When an ordered alloy with S substituting for 1 of 16 Cu atoms in Cu (Fm$\bar{3}$m) (neutral Cu15S cell of symmetry Im-3m) is calculated with r²SCAN, the average lattice parameter a referred to the host unit cell is 3.600 Å.

When the oxidation of the Si–H bond in the SiGe cluster model SiH$_2$(GeH$_3$)–H by H$_2$SO$_5$ in aqueous solution (3 further explicit waters, etchant at 1 mol/L, its parts already together, one-step oxidation) is calculated with PBE0-D3(BJ)/SMD//B3LYP-D4 (remark: this method missed its lab check), the relative Gibbs energy of the pre-reactive complex (25 °C, separated reactants as zero) is 29.9 kJ mol⁻¹, the free energy of activation relative to isolated reactants at 25 °C for silicon–oxygen and hydrogen–oxygen bond formation with silicon–hydrogen and oxygen–oxygen bond cleavage and transfer of 2 H is 107.6 kJ mol⁻¹ and the free energy of the product complex with respect to the isolated reactants at 25 °C is -399.4 kJ mol⁻¹.